Calculated properties

Formula; Symmetry; System; Functional; Remark; Result
gallium(II) sulfide; R3̄m, No. 166; under 4 GPa pressure; rev-vdW-DF2; -; directional harmonic mean hole mass ⟨1/m_h*⟩⁻¹ 0.325 m_e
C4H8N10O8; P-1; at 1.5 GPa; r2SCAN+D3(BJ); doubtful; directional harmonic mean hole mass ⟨1/m_h*⟩⁻¹ 4.523 m_e
C₂H₈MnN₂O₄Te₂; P2₁/c, No. 14; under 8 GPa pressure; rVV10; -; "directional harmonic mean hole mass ⟨1/m_h*⟩⁻¹ 0.985 m_e; highest spin moment of any atom 4.080 μB"
LiNbIrTl; F4̄3m, No. 216; with the lattice vectors of LiNbIrAl; PBEsol; -; "directional harmonic mean hole mass ⟨1/m_h*⟩⁻¹ 0.237 m_e; Hill shear modulus 83.36 GPa; Young's modulus (Voigt–Reuss–Hill average) 226.7 GPa; elastic stiffness c11 329.3 GPa; elastic stiffness c12 239.2 GPa"
Ga4AlAs3Sb2; Imm2; -; PBEsol; doubtful: the gap is so narrow that the bands may be inverted; directional harmonic mean hole mass ⟨1/m_h*⟩⁻¹ 0.058 m_e
Na₂ZnSiSe₄; I4̄, No. 82; -; vdW-DF; doubtful; directional harmonic mean hole mass ⟨1/m_h*⟩⁻¹ 0.591 m_e
CH₈N₄O₄Te; P1̄, No. 2; -; r2SCAN+rVV10; -; directional harmonic mean hole mass ⟨1/m_h*⟩⁻¹ 2.509 m_e
C₆H₈Br₄Hg₂N₂; P1̄, No. 2; with the lattice vectors of C₆H₈Cl₄Hg₂N₂; r2SCAN+D3(BJ); -; "directional harmonic mean hole mass ⟨1/m_h*⟩⁻¹ 1.233 m_e; Hill shear modulus 6.83 GPa; Young's modulus (Voigt–Reuss–Hill average) 18.64 GPa; Hill-averaged Poisson ratio 0.364"
ZnBH5; C2/c; -; r2SCAN; doubtful; directional harmonic mean hole mass ⟨1/m_h*⟩⁻¹ 1.059 m_e
C₅H₁₀N₁₀O₂; P1̄, No. 2; -; r2SCAN+D3(BJ); doubtful: the cell isn't fully relaxed; directional harmonic mean hole mass ⟨1/m_h*⟩⁻¹ 4.386 m_e
hexagonal beryllium nitride; -; +3% (0001) biaxial strain, out-of-plane dimension fixed; r2SCAN; -; "directional harmonic mean hole mass ⟨1/m_h*⟩⁻¹ 0.769 m_e; ΔE vs. the undeformed cell 21.33 meV per atom; mean in-plane normal stress in the tension-positive convention 15.98 GPa"
RbYO₂; R3̄m, No. 166; +1.12% shear deformation between [112̄0] and [11̄00]; PBEsol; doubtful; directional harmonic mean hole mass ⟨1/m_h*⟩⁻¹ 1.027 m_e
Sr2Zr3O8; C2/m; at 12 GPa; PBEsol; -; directional harmonic mean hole mass ⟨1/m_h*⟩⁻¹ 1.866 m_e
potassium lanthanum sulfide; R3̄m, No. 166; -; PBEsol; -; "directional harmonic mean hole mass ⟨1/m_h*⟩⁻¹ 0.765 m_e; Hill shear modulus 23.81 GPa; Young's modulus (Voigt–Reuss–Hill average) 59.68 GPa; elastic stiffness c11 84.45 GPa; elastic stiffness c12 26.05 GPa"
Mg₂Al₂Te₅; P3̄m1, No. 164; -; optB88-vdW; -; directional harmonic mean hole mass ⟨1/m_h*⟩⁻¹ 0.575 m_e
GaAlBSb₃; Cm, No. 8; -; r2SCAN; doubtful: the gap is so narrow that the bands may be inverted; directional harmonic mean hole mass ⟨1/m_h*⟩⁻¹ 0.122 m_e